Computed values

We ran PBEsol on B2 AuCd in Pm-3m (+0.8% biaxial strain in the (001) plane) and found that its density of states N(E) averaged over approximately EF ± 0.2 eV is 0.241 states/eV per atom, its mean carrier speed at the Fermi energy is 15.18 10⁵ m/s, its elastic strain energy is 0.159 meV/atom and its average in-plane stress (tensile positive) is 0.137 GPa.
We ran PBE+D3(BJ) on monoclinic ZrPtS4 in P2/m (+3% uniaxial strain along [010]) and found that its harmonic mean of the directional hole effective masses is 0.483 m0, its elastic strain energy is 7.677 meV/atom and its longitudinal stress in uniaxial tension (+) or compression (−) is 4.271 GPa.
When orthorhombic HfP2S6 in Fdd2 is calculated with r2SCAN, the average volume per atom is 27.4 Å3/atom.
We ran PBEsol on orthorhombic WCoPtNi in Pmmm and found that its longest W–X distance (X = first-shell neighbor) is 2.680 Å.
When B2 cobalt monoaluminide in Pm-3m is calculated with EAM (force field), the average volume per atom is 10.9 Å3/atom.
We ran PBE0 on triclinic Li2Sc2SiGe3O12 in P1 and found that its calculated E_gap is 6.44 eV.
When hexagonal CuAl in P-6m2 is calculated with PBE, the basal-plane ρλ is 12.45 10⁻¹⁶ Ω m² and the c-axis resistivity–mean free path product is 12.19 10⁻¹⁶ Ω m².
When KBiO2 in R-3m is calculated with PBEsol, the C33 is 110.7 GPa, the C44 is 34.02 GPa, the Voigt-Reuss-Hill Poisson ratio ν_VRH is 0.273, the aggregate compressional wave velocity VP is 4.337 km s⁻¹, the vt (polycrystal) is 2.425 km s⁻¹ and the Debye temperature (elastic) is 311.4 K.